We ran r2SCAN on He at a vacancy trap on the Ir sublattice of iridium oxide (P42/mnm) (He next to 6 O) and found that its vibrational energy ħω of He in the fixed host (lowest of three modes) is 49 meV, its vibrational energy ħω of He in the fixed host (middle of three modes) is 70 meV and its vibrational energy ħω of He in the fixed host (highest of three modes) is 76 meV.